According to r²SCAN, Na2BeSiO4 in P2_1/c has a net magnetization of 0.0 Bohr magnetons per atom. At the r²SCAN level, Fe3Al13 in R3c shows a ρ_ph(300 K) along the best-conducting direction (r2SCAN) of 119.74 μΩ cm. At the PBEsol level, the (10-11) surface of BaIn2Ge2 in P-3m1 shows a work function Φ of 3.4 eV. At the linear response in r2SCAN level, Pr2Ni2In in P4/mbm shows an electron-phonon coupling strength of 0.52.